[r2SCAN] ordered Cs0.25Rb0.25K0.5Cl [P2/m], Vac(Cs)^{0}, 32-atom cell, μ_i = μ_i(pure element): formation enthalpy = 5.7 eV